First-principles data

Within r²SCAN, In₄Al₃As₄P₃ in No. 160 is found to have a cell volume per atom of 24.9 Å3/atom.

Within MN15-L, C4H4O2 in P-1 (at 1 GPa) (remark: doubtful) is found to have an electron band mass of 2.02 m_e.